First-principles data

Task: estimate the r²SCAN result for monoclinic CdS3Te in P21/c, #14.
Answer: enthalpy of formation -0.3 eV/atom

Task: estimate the r2SCAN+rVV10 result for hexagonal MoS6V2 in P63/mmc, #194 (no spin).
Answer: enthalpy of formation -1.0 eV/atom